Q: What does r2SCAN give for Nb4Ga2C (space group F-43m)?
A: The density ρ is 8.19 g cm⁻³, the energy relative to competing phases is 49 meV atom⁻¹, the cohesive energy is 6.07 eV/atom and the D(EF) is 0.30 per eV per atom.

Task: estimate the r²SCAN+rVV10 result for MgZr3Os2 (space group P4/mmm).
Answer: E_f -0.36 eV/atom

Q: What does HSE06 with spin-orbit coupling where it matters, over all directions give for Lu3NbO7 (space group C222_1)?
A: The me* is 1.70 m_0.

Q: What does r2SCAN give for LiAsO3 (space group R3c)?
A: The energy gain upon hole self-trapping is 0.551 eV and the self-trapped hole level depth is 1.66 eV.